{"compound": "Mg2Pt6B", "space_group": "Fm-3m", "system": "neutral Mg vacancy, 36-atom cell, from the pure elements", "method": "AM05", "remark": "doubtful: it includes the strain energy of another functional's geometry", "formation energy [eV]": 3.83}
{"compound": "Pd5Ag2Te", "space_group": "I4mm", "system": "neutral Ag-on-Pd antisite (12-fold site), 32-atom cell, from the pure elements", "method": "PBEsol", "formation energy [eV]": 0.33}